Computed values

With r2SCAN meta-GGA, we obtain for BaPb(BO3)2 (space group No. 148) a volume of 13.7 Å³ per atom.
With r2SCAN meta-GGA, we obtain for LuSc(BO3)2 (space group No. 148) a volume of 10.6 Å³ per atom.
With r2SCAN meta-GGA, we obtain for Li6BeO4 (space group P42/nmc) a net magnetic moment of 0.00 μB per atom.
Calculations on Sc6Pb5 (space group No. 72) with r2SCAN meta-GGA yield a formation energy of -0.57 eV per atom.
Calculations on K3TbCl6 (space group No. 146) with r2SCAN meta-GGA yield a largest coupling of a longitudinal thickness vibration of 2.4 %, a largest longitudinal piezoelectric strain coefficient of 14.4 pC/N, a largest longitudinal piezoelectric stress coefficient of 0.15 C/m², a largest transverse coefficient e31,f of a clamped film of 0.11 C/m², a largest longitudinal piezoelectric voltage coefficient of 266.7 mV m/N and a largest harvesting figure e31,f²/ε of 0.2 GPa.
With HSE06 hybrid DFT, we obtain for monoclinic Cu2SiS3 (space group No. 9) a formation energy of -0.58 eV per atom.
With DFT (PBEsol), we obtain for AuPbSb (space group No. 194) a density of 11.06 g/cm³ and a states at Fermi level of 0.177 per eV per atom.
With DFT-LDA, we obtain for CsCd2 (space group No. 59) a net magnetic moment of 0.00 μB per atom.
With r²SCAN with spin-orbit coupling, we obtain for TlGe2IBr4 (space group No. 140) a spin splitting at the valence edge in r2SCAN of 0.000 meV, a Rashba coefficient of the valence edge in r2SCAN of 0.00 eV Å, a spin splitting at the conduction edge in r2SCAN of 0.000 meV, a Rashba coefficient of the conduction edge in r2SCAN of 0.00 eV Å and a valley splitting of the valence edge in r2SCAN of 0.000 meV.
Calculations on full-Heusler Ru2TiSn with HSE06 hybrid DFT yield a calculated least direct gap of 0.72 eV.
Calculations on CdReCO6 (space group No. 2) with GLLB-SC yield a calculated excess of the least direct gap over the band gap in GLLB-SC of 0.08 eV.
Calculations on RbOH (space group No. 36) with PBEsol, Reuss's bound at 300 K yield a Reuss bulk modulus at 300 K by PBEsol of 21 GPa.
Calculations on Ba2BiTaO6 (space group I4/m) with r2SCAN meta-GGA yield a net magnetic moment of 0.00 μB per atom.
Calculations on Zn2GaTe2Cl3 (space group C2) with perturbation theory for the dielectric response (r²SCAN) yield an electronic permittivity behind the polarons of 4.44.
Calculations on Ag2Te (space group Pbcm) with HSE06 hybrid DFT yield a net magnetic moment of 0.00 μB per atom.
Calculations on Bi2SeS2 (space group No. 164) with r²SCAN+rVV10 yield a density of 6.77 g/cm³ and a cohesive energy of 3.20 eV/atom.
Calculations on W2Os2Al11 (space group No. 2) with r2SCAN meta-GGA yield a volume of 15.1 Å³ per atom.
Calculations on La4PdTl12 (space group No. 139) with r2SCAN meta-GGA yield a density of 10.64 g/cm³, an energy above competing phases of 47 meV/atom, a cohesive energy of 3.03 eV/atom and a states at Fermi level of 0.57 per eV per atom.
With r2SCAN meta-GGA, we obtain for CuTi4N3 (space group No. 194) a volume of 10.9 Å³ per atom.
Calculations on Cd2ScSbO6 (space group R3) with HSE06 hybrid DFT yield a calculated least direct gap of 3.58 eV and a density of 6.40 g/cm³.
Calculations on SrZr3N4 (space group No. 166) with r2SCAN meta-GGA yield a volume of 13.2 Å³ per atom.
Calculations on Sb2TeI (space group No. 166) with r²SCAN+rVV10 yield a formation energy of -0.18 eV per atom.
With r²SCAN, for the best-conducting or the mean polarisation, we obtain for Zr2In2Pb5C (space group R-3m) an energy of the lowest plasmon for the best-conducting or the mean polarisation of 13.09 eV.
With Boltzmann equation in PET-MAD, on a structure that the potential relaxed and DFT didn't, we obtain for MgNb2O4 (space group Pmma) (temperature: 300) a mean lattice thermal conductivity at 300 K by the Boltzmann equation in a learned potential of 23.18 W/(m K), a lattice thermal conductivity in its best direction at 300 K by the Boltzmann equation in a learned potential of 33.99 W/(m K), a lattice thermal conductivity in its worst direction at 300 K by the Boltzmann equation in a learned potential of 7.92 W/(m K), a ratio of the best direction's lattice thermal conductivity to the worst's at 300 K by the Boltzmann equation in a learned potential of 4.29, a mean lattice thermal conductivity with one isotope of each element at 300 K by the Boltzmann equation in a learned potential of 23.48 W/(m K) and a mean width of the phonons, as a share of their frequency, at 300 K by the Boltzmann equation in a learned potential of 0.8 %.
Calculations on MoSi2-type HfPd2 with r2SCAN meta-GGA yield a formation energy of -0.83 eV per atom.
Calculations on Nb4CoBe (space group No. 124) with r2SCAN meta-GGA yield a formation energy of -0.07 eV per atom.
With HSE06 hybrid DFT, we obtain for Ag3Hg2Ga3Se8 (space group P2) a calculated band gap of 1.51 eV.
With anisotropic Eliashberg theory in PBEsol, we obtain for CaYSn6 (space group No. 225) a superconducting temperature by anisotropic Eliashberg theory of 3.1 K.
Calculations on ScSbTe (space group No. 129) with r²SCAN+rVV10 yield a density of 6.45 g/cm³, an energy above competing phases of 53 meV/atom, a cohesive energy of 4.17 eV/atom and a states at Fermi level of 0.17 per eV per atom.
With r²SCAN+rVV10, we obtain for La2NiIrSi2 (space group No. 44) a volume of 20.9 Å³ per atom.
With r2SCAN meta-GGA, we obtain for HfCu2Si2 (space group No. 139) a volume of 14.0 Å³ per atom.
Calculations on K3LiAu2P2 (space group No. 12) with r²SCAN+rVV10 yield a static dielectric constant of 13.7.